Simulation summary

β-Ga2O3 (space group C2/m), Cr on Ga's site, charge +1, spin 1, on the Ga site with 6 O at a mean 2.00 Å, about Cs symmetry, nucleus: Ga with 6 O at 1.93 to 2.10 Å, 3.06 Å from the atom with the most spin, mean of 2 alike; DD-PBE0 on HSE06 geometries (remark: the isotropic part lacks core polarization); ⁶⁹Ga isotropic hyperfine coupling 32.0 MHz; b(⁶⁹Ga) (axial hf term, A∥ = a + 2b) 1.42 MHz
Ga1 In1 O4 Zn1 (space group P2/m), pair made of interstitial O and H in an interstitial position, Ga and Zn ordered in rows, charge 0, spin 1/2, about C1 symmetry, nucleus: Ga with 5 O at 1.84 to 2.17 Å, 3.58 Å from the atom with the most spin; PBEsol on HSE06 geometries (remark: this charge is never the stable one; the isotropic part lacks core polarization); ⁶⁹Ga isotropic hyperfine coupling -15.0 MHz; b(⁶⁹Ga) (axial hf term, A∥ = a + 2b) 2.52 MHz